Computed values

According to strained cells' levels (r2SCAN, without spin-orbit coupling), MgSnSb2 (space group I-42d) (temperature: 900, bands: hse06, carriers: holes, doping: 19) has a holes' deformation potential of 1.8 eV. According to an independent-particle absorption spectrum (r2SCAN, shifted to HSE06's gap), Sn$_6$HfS$_8$ (space group Fm-3m, No. 225) has a calculated height of the onset of absorption above the band gap of 0.14 eV. According to hybrid DFT (HSE06), NiGeO3 (space group R-3) has a calculated band gap of 4.76 eV. At the DFT (r2SCAN) level, ScCa$_3$Ge$_4$ (space group Pmm2, No. 25) (remark: the magnetic order is undecided) shows a largest atomic moment of 0.20 μB, a magnetisation of 0.00 T, a size of the spin polarisation at Fermi level of 0.00 % and a lead of parallel spins over the best other order of -14 meV per magnetic atom. At the DFT (r2SCAN) level, SrZnSbI (space group P-3m1) shows a bulk modulus of 17 GPa. At the hybrid DFT (HSE06) level, Ba6Y2Al4O15 (space group P2/c) shows a calculated band gap of 5.55 eV. According to hybrid DFT (HSE06), NbTaSrO$_4$ (space group Pmc2$_1$, No. 26) has a calculated band gap of 1.82 eV. At the r2SCAN+rVV10 level, Mg2Cd2Te3Se (space group C2) shows a shear modulus of 14 GPa and a Young's modulus of 38 GPa. According to Boltzmann equation in PET-MAD, on a structure that the potential relaxed and DFT didn't, Zn$_3$Mg$_2$Lu$_2$Ba$_3$O$_{11}$ (space group F-43m, No. 216) (temperature: 300) has a share of the lattice thermal conductivity that is tunnelling between modes at 300 K by the Boltzmann equation in a learned potential of 23.27 %, a share of the heat-carrying phonons' scattering that is by four-phonon collisions at 300 K by the Boltzmann equation in a learned potential of 7.8 %, a free path beyond which half of the heat is carried at 300 K by the Boltzmann equation in a learned potential of 52.4 nm, a lattice thermal conductivity along a at 300 K by the Boltzmann equation in a learned potential of 1.95 W/(m K), a lattice thermal conductivity along b at 300 K by the Boltzmann equation in a learned potential of 1.95 W/(m K) and a lattice thermal conductivity along c at 300 K by the Boltzmann equation in a learned potential of 1.95 W/(m K). At the DFT (r2SCAN) level, CoMn3N4 (space group C2/m) shows a volume of 8.8 Å³/atom. According to r2SCAN, from the optical spectrum, AgBr$_2$ (space group P4/nmm, No. 129) has a plasma energy of the free electrons of 4.98 eV. At the Boltzmann equation in the hybrid HSE06 level, corundum-type Ta$_2$Mg$_4$O$_9$ (temperature: 300) shows a mean lattice thermal conductivity in HSE06 at 300 K of 7.3 W/(m K), a lattice thermal conductivity in its worst direction at 300 K by the Boltzmann equation in HSE06 of 6.92 W/(m K), a ratio of the best direction's lattice thermal conductivity to the worst's at 300 K by the Boltzmann equation in HSE06 of 1.16, a mean width of the phonons, as a share of their frequency, at 300 K by the Boltzmann equation in HSE06 of 1.68 % and a share of the lattice thermal conductivity that is tunnelling between modes at 300 K by the Boltzmann equation in HSE06 of 7.55 %. According to phonons at Γ and the response to a field (r2SCAN), MgHgSi2As4 (space group I-4) has a static permittivity, as AMSET was given it of 14.9 and a polar phonon's effective energy of 18 meV. According to DFT (r2SCAN), the (112) facet of Ga$_5$PtEr (space group P4/mmm, No. 123) has a work function of 4.37 eV. At the DFT (r2SCAN) level, Bi$_4$AsO$_4$Te (space group Cmmm, No. 65) shows a density of 9.25 g/cm³, an energy above competing phases of 146 meV/atom, a cohesive energy of 3.35 eV/atom and a states at Fermi level of 0.27 per eV per atom. According to hybrid DFT (HSE06), CsAg (space group Fm-3m) has a complexity factor of the holes in HSE06 of 8.4, a hole mass in HSE06, in the lightest direction of 0.42 mₑ, a hole mass in HSE06, in the heaviest direction of 0.42 mₑ, an assured complexity factor of the holes in HSE06 of 8.4 and an assured density-of-states mass of the holes in HSE06 of 1.75 mₑ.